{"formula": "β-Ga₂O₃", "sg": "C2/m, monoclinic", "case": "interstitial N, total spin moment of 2 μB in the +1 charge state and 1 μB in the 0 charge state, with a metastable structure in the +1 charge state", "xc": "HISS", "remark": "such values missed their lab check", "classical (Franck-Condon) emission energy for radiative electron capture at charge +1 [eV]": 1.03, "vertical electron photoionization energy of the defect in charge state 0 [eV]": 4.20}